Calculated properties

Within r2SCAN, Bi7O5F11 (C2) is found to have a F_vib including zero-point energy at 50 K of 42 meV atom⁻¹, a F_vib including zero-point energy at 100 K of 38 meV atom⁻¹, a F_vib including zero-point energy at 200 K of 21 meV atom⁻¹, a F_vib including zero-point energy at 298 K of -6 meV atom⁻¹, a F_vib including zero-point energy at 600 K of -128 meV atom⁻¹ and a F_vib including zero-point energy at 1000 K of -348 meV atom⁻¹.

Within r2SCAN, Ac2(CN2)S2 (C2/m) is found to have a F_vib including zero-point energy at 50 K of 67 meV atom⁻¹, a F_vib including zero-point energy at 100 K of 64 meV atom⁻¹, a F_vib including zero-point energy at 200 K of 48 meV atom⁻¹, a F_vib including zero-point energy at 298 K of 24 meV atom⁻¹, a F_vib including zero-point energy at 600 K of -88 meV atom⁻¹ and a F_vib including zero-point energy at 1000 K of -291 meV atom⁻¹.

Within r²SCAN+U, ZnMnSi2O6 (C2/c) is found to have a F_vib including zero-point energy at 50 K of 85 meV atom⁻¹, a F_vib including zero-point energy at 100 K of 84 meV atom⁻¹, a F_vib including zero-point energy at 200 K of 76 meV atom⁻¹, a F_vib including zero-point energy at 298 K of 62 meV atom⁻¹, a F_vib including zero-point energy at 600 K of -13 meV atom⁻¹ and a F_vib including zero-point energy at 1000 K of -165 meV atom⁻¹.

Within r2SCAN, CuMgRhO4 (Imma) is found to have a F_vib including zero-point energy at 50 K of 70 meV atom⁻¹, a F_vib including zero-point energy at 100 K of 69 meV atom⁻¹, a F_vib including zero-point energy at 200 K of 63 meV atom⁻¹, a F_vib including zero-point energy at 298 K of 49 meV atom⁻¹, a F_vib including zero-point energy at 600 K of -27 meV atom⁻¹ and a F_vib including zero-point energy at 1000 K of -184 meV atom⁻¹.

Within r²SCAN+rVV10, BaIBr (Pnma) is found to have a F_vib including zero-point energy at 50 K of 13 meV atom⁻¹, a F_vib including zero-point energy at 100 K of 4 meV atom⁻¹, a F_vib including zero-point energy at 200 K of -30 meV atom⁻¹, a F_vib including zero-point energy at 298 K of -76 meV atom⁻¹, a F_vib including zero-point energy at 600 K of -263 meV atom⁻¹ and a F_vib including zero-point energy at 1000 K of -571 meV atom⁻¹.

Within r²SCAN+U, CaNiPd3O8 (R-3m) is found to have a F_vib including zero-point energy at 50 K of 72 meV atom⁻¹, a F_vib including zero-point energy at 100 K of 71 meV atom⁻¹, a F_vib including zero-point energy at 200 K of 64 meV atom⁻¹, a F_vib including zero-point energy at 298 K of 50 meV atom⁻¹, a F_vib including zero-point energy at 600 K of -27 meV atom⁻¹ and a F_vib including zero-point energy at 1000 K of -184 meV atom⁻¹.

FeB-type LaCu was studied in r2SCAN, where its F_vib including zero-point energy at 50 K equals 17 meV atom⁻¹, its F_vib including zero-point energy at 100 K equals 9 meV atom⁻¹, its F_vib including zero-point energy at 200 K equals -21 meV atom⁻¹, its F_vib including zero-point energy at 298 K equals -63 meV atom⁻¹, its F_vib including zero-point energy at 600 K equals -237 meV atom⁻¹ and its F_vib including zero-point energy at 1000 K equals -528 meV atom⁻¹.

Within r2SCAN, Al2CO (R-3m) is found to have a F_vib including zero-point energy at 50 K of 88 meV atom⁻¹, a F_vib including zero-point energy at 100 K of 88 meV atom⁻¹, a F_vib including zero-point energy at 200 K of 84 meV atom⁻¹, a F_vib including zero-point energy at 298 K of 74 meV atom⁻¹, a F_vib including zero-point energy at 600 K of 14 meV atom⁻¹ and a F_vib including zero-point energy at 1000 K of -120 meV atom⁻¹.

Within r2SCAN, Sc8Te (P-62m) is found to have a F_vib including zero-point energy at 50 K of 30 meV atom⁻¹, a F_vib including zero-point energy at 100 K of 27 meV atom⁻¹, a F_vib including zero-point energy at 200 K of 9 meV atom⁻¹, a F_vib including zero-point energy at 298 K of -20 meV atom⁻¹, a F_vib including zero-point energy at 600 K of -153 meV atom⁻¹ and a F_vib including zero-point energy at 1000 K of -388 meV atom⁻¹.

Within r²SCAN+rVV10, RbAuI3 (C2/m) is found to have a F_vib including zero-point energy at 50 K of 10 meV atom⁻¹, a F_vib including zero-point energy at 100 K of -3 meV atom⁻¹, a F_vib including zero-point energy at 200 K of -44 meV atom⁻¹, a F_vib including zero-point energy at 298 K of -98 meV atom⁻¹, a F_vib including zero-point energy at 600 K of -306 meV atom⁻¹ and a F_vib including zero-point energy at 1000 K of -642 meV atom⁻¹.

Within r²SCAN+U, MnAl2TiO6 (R3) is found to have a F_vib including zero-point energy at 50 K of 79 meV atom⁻¹, a F_vib including zero-point energy at 100 K of 78 meV atom⁻¹, a F_vib including zero-point energy at 200 K of 73 meV atom⁻¹, a F_vib including zero-point energy at 298 K of 62 meV atom⁻¹, a F_vib including zero-point energy at 600 K of -7 meV atom⁻¹ and a F_vib including zero-point energy at 1000 K of -151 meV atom⁻¹.

Within r²SCAN+rVV10, C16H24Mn2N2O10 (P-1) is found to have a F_vib including zero-point energy at 50 K of 208 meV atom⁻¹, a F_vib including zero-point energy at 100 K of 207 meV atom⁻¹, a F_vib including zero-point energy at 200 K of 201 meV atom⁻¹, a F_vib including zero-point energy at 298 K of 191 meV atom⁻¹, a F_vib including zero-point energy at 600 K of 141 meV atom⁻¹ and a F_vib including zero-point energy at 1000 K of 38 meV atom⁻¹.

HgSO4 (Pmn21) was studied in r2SCAN, where its F_vib including zero-point energy at 50 K equals 82 meV atom⁻¹, its F_vib including zero-point energy at 100 K equals 79 meV atom⁻¹, its F_vib including zero-point energy at 200 K equals 65 meV atom⁻¹, its F_vib including zero-point energy at 298 K equals 44 meV atom⁻¹, its F_vib including zero-point energy at 600 K equals -52 meV atom⁻¹ and its F_vib including zero-point energy at 1000 K equals -231 meV atom⁻¹.

Within r2SCAN, ordered ZnTe0.5S0.5 (P-4m2) is found to have a F_vib including zero-point energy at 50 K of 29 meV atom⁻¹, a F_vib including zero-point energy at 100 K of 25 meV atom⁻¹, a F_vib including zero-point energy at 200 K of 4 meV atom⁻¹, a F_vib including zero-point energy at 298 K of -28 meV atom⁻¹, a F_vib including zero-point energy at 600 K of -168 meV atom⁻¹ and a F_vib including zero-point energy at 1000 K of -414 meV atom⁻¹.

Within r2SCAN, BaRuO4 (P21/c) is found to have a F_vib including zero-point energy at 50 K of 56 meV atom⁻¹, a F_vib including zero-point energy at 100 K of 52 meV atom⁻¹, a F_vib including zero-point energy at 200 K of 36 meV atom⁻¹, a F_vib including zero-point energy at 298 K of 10 meV atom⁻¹, a F_vib including zero-point energy at 600 K of -105 meV atom⁻¹ and a F_vib including zero-point energy at 1000 K of -314 meV atom⁻¹.

BaRuSbO6 (P312) was studied in r2SCAN, where its F_vib including zero-point energy at 50 K equals 67 meV atom⁻¹, its F_vib including zero-point energy at 100 K equals 64 meV atom⁻¹, its F_vib including zero-point energy at 200 K equals 54 meV atom⁻¹, its F_vib including zero-point energy at 298 K equals 36 meV atom⁻¹, its F_vib including zero-point energy at 600 K equals -54 meV atom⁻¹ and its F_vib including zero-point energy at 1000 K equals -229 meV atom⁻¹.

Within r²SCAN+rVV10, K2CuTaSe4 (Fddd) is found to have a F_vib including zero-point energy at 50 K of 23 meV atom⁻¹, a F_vib including zero-point energy at 100 K of 16 meV atom⁻¹, a F_vib including zero-point energy at 200 K of -11 meV atom⁻¹, a F_vib including zero-point energy at 298 K of -49 meV atom⁻¹, a F_vib including zero-point energy at 600 K of -211 meV atom⁻¹ and a F_vib including zero-point energy at 1000 K of -484 meV atom⁻¹.

CsHoS2 (R-3m) was studied in r²SCAN+rVV10, where its F_vib including zero-point energy at 50 K equals 28 meV atom⁻¹, its F_vib including zero-point energy at 100 K equals 22 meV atom⁻¹, its F_vib including zero-point energy at 200 K equals 0.0 meV atom⁻¹, its F_vib including zero-point energy at 298 K equals -34 meV atom⁻¹, its F_vib including zero-point energy at 600 K equals -180 meV atom⁻¹ and its F_vib including zero-point energy at 1000 K equals -433 meV atom⁻¹.

Within r2SCAN, AgCu(SeO4)2 (P-1) is found to have a F_vib including zero-point energy at 50 K of 69 meV atom⁻¹, a F_vib including zero-point energy at 100 K of 66 meV atom⁻¹, a F_vib including zero-point energy at 200 K of 55 meV atom⁻¹, a F_vib including zero-point energy at 298 K of 36 meV atom⁻¹, a F_vib including zero-point energy at 600 K of -58 meV atom⁻¹ and a F_vib including zero-point energy at 1000 K of -236 meV atom⁻¹.

Within r2SCAN, HfV4S8 (P63/mmc) is found to have a F_vib including zero-point energy at 50 K of 49 meV atom⁻¹, a F_vib including zero-point energy at 100 K of 47 meV atom⁻¹, a F_vib including zero-point energy at 200 K of 37 meV atom⁻¹, a F_vib including zero-point energy at 298 K of 17 meV atom⁻¹, a F_vib including zero-point energy at 600 K of -83 meV atom⁻¹ and a F_vib including zero-point energy at 1000 K of -273 meV atom⁻¹.

Within r²SCAN+rVV10, spinel Ho2CdS4 is found to have a F_vib including zero-point energy at 50 K of 33 meV atom⁻¹, a F_vib including zero-point energy at 100 K of 29 meV atom⁻¹, a F_vib including zero-point energy at 200 K of 9 meV atom⁻¹, a F_vib including zero-point energy at 298 K of -20 meV atom⁻¹, a F_vib including zero-point energy at 600 K of -154 meV atom⁻¹ and a F_vib including zero-point energy at 1000 K of -390 meV atom⁻¹.

Within r2SCAN, Gd6OsO12 (R-3) is found to have a F_vib including zero-point energy at 50 K of 57 meV atom⁻¹, a F_vib including zero-point energy at 100 K of 55 meV atom⁻¹, a F_vib including zero-point energy at 200 K of 43 meV atom⁻¹, a F_vib including zero-point energy at 298 K of 24 meV atom⁻¹, a F_vib including zero-point energy at 600 K of -74 meV atom⁻¹ and a F_vib including zero-point energy at 1000 K of -260 meV atom⁻¹.

SrLa2Se4 (I-42d) was studied in r²SCAN+rVV10, where its F_vib including zero-point energy at 50 K equals 22 meV atom⁻¹, its F_vib including zero-point energy at 100 K equals 16 meV atom⁻¹, its F_vib including zero-point energy at 200 K equals -8 meV atom⁻¹, its F_vib including zero-point energy at 298 K equals -44 meV atom⁻¹, its F_vib including zero-point energy at 600 K equals -200 meV atom⁻¹ and its F_vib including zero-point energy at 1000 K equals -465 meV atom⁻¹.

Within r2SCAN, Ag2Mg2TeO6 (C2/m) is found to have a F_vib including zero-point energy at 50 K of 66 meV atom⁻¹, a F_vib including zero-point energy at 100 K of 64 meV atom⁻¹, a F_vib including zero-point energy at 200 K of 54 meV atom⁻¹, a F_vib including zero-point energy at 298 K of 36 meV atom⁻¹, a F_vib including zero-point energy at 600 K of -54 meV atom⁻¹ and a F_vib including zero-point energy at 1000 K of -228 meV atom⁻¹.

Ba3Ga2N4 (Pnna) was studied in r2SCAN, where its F_vib including zero-point energy at 50 K equals 47 meV atom⁻¹, its F_vib including zero-point energy at 100 K equals 44 meV atom⁻¹, its F_vib including zero-point energy at 200 K equals 27 meV atom⁻¹, its F_vib including zero-point energy at 298 K equals 2 meV atom⁻¹, its F_vib including zero-point energy at 600 K equals -115 meV atom⁻¹ and its F_vib including zero-point energy at 1000 K equals -327 meV atom⁻¹.

Within r2SCAN, beta-RbCuC2 is found to have a F_vib including zero-point energy at 50 K of 68 meV atom⁻¹, a F_vib including zero-point energy at 100 K of 63 meV atom⁻¹, a F_vib including zero-point energy at 200 K of 42 meV atom⁻¹, a F_vib including zero-point energy at 298 K of 13 meV atom⁻¹, a F_vib including zero-point energy at 600 K of -112 meV atom⁻¹ and a F_vib including zero-point energy at 1000 K of -333 meV atom⁻¹.

Within r2SCAN, LiHC2O2 (P-1) is found to have a F_vib including zero-point energy at 50 K of 150 meV atom⁻¹, a F_vib including zero-point energy at 100 K of 149 meV atom⁻¹, a F_vib including zero-point energy at 200 K of 143 meV atom⁻¹, a F_vib including zero-point energy at 298 K of 132 meV atom⁻¹, a F_vib including zero-point energy at 600 K of 74 meV atom⁻¹ and a F_vib including zero-point energy at 1000 K of -46 meV atom⁻¹.

Within r²SCAN+rVV10, Sr3InP3 (Pnma) is found to have a F_vib including zero-point energy at 50 K of 29 meV atom⁻¹, a F_vib including zero-point energy at 100 K of 25 meV atom⁻¹, a F_vib including zero-point energy at 200 K of 5 meV atom⁻¹, a F_vib including zero-point energy at 298 K of -26 meV atom⁻¹, a F_vib including zero-point energy at 600 K of -165 meV atom⁻¹ and a F_vib including zero-point energy at 1000 K of -409 meV atom⁻¹.

K2TlBr3 (Immm) was studied in r²SCAN+rVV10, where its F_vib including zero-point energy at 50 K equals 13 meV atom⁻¹, its F_vib including zero-point energy at 100 K equals 3 meV atom⁻¹, its F_vib including zero-point energy at 200 K equals -33 meV atom⁻¹, its F_vib including zero-point energy at 298 K equals -80 meV atom⁻¹, its F_vib including zero-point energy at 600 K equals -271 meV atom⁻¹ and its F_vib including zero-point energy at 1000 K equals -584 meV atom⁻¹.

Rb4SiTe4 (P42/nmc) was studied in r²SCAN+rVV10, where its F_vib including zero-point energy at 50 K equals 16 meV atom⁻¹, its F_vib including zero-point energy at 100 K equals 6 meV atom⁻¹, its F_vib including zero-point energy at 200 K equals -28 meV atom⁻¹, its F_vib including zero-point energy at 298 K equals -75 meV atom⁻¹, its F_vib including zero-point energy at 600 K equals -261 meV atom⁻¹ and its F_vib including zero-point energy at 1000 K equals -567 meV atom⁻¹.

CuAl2O4 (Cm) was studied in r2SCAN, where its F_vib including zero-point energy at 50 K equals 80 meV atom⁻¹, its F_vib including zero-point energy at 100 K equals 79 meV atom⁻¹, its F_vib including zero-point energy at 200 K equals 74 meV atom⁻¹, its F_vib including zero-point energy at 298 K equals 62 meV atom⁻¹, its F_vib including zero-point energy at 600 K equals -6 meV atom⁻¹ and its F_vib including zero-point energy at 1000 K equals -151 meV atom⁻¹.

BiGa2RuO8 (Cmmm) was studied in r2SCAN, where its F_vib including zero-point energy at 50 K equals 69 meV atom⁻¹, its F_vib including zero-point energy at 100 K equals 68 meV atom⁻¹, its F_vib including zero-point energy at 200 K equals 60 meV atom⁻¹, its F_vib including zero-point energy at 298 K equals 45 meV atom⁻¹, its F_vib including zero-point energy at 600 K equals -36 meV atom⁻¹ and its F_vib including zero-point energy at 1000 K equals -199 meV atom⁻¹.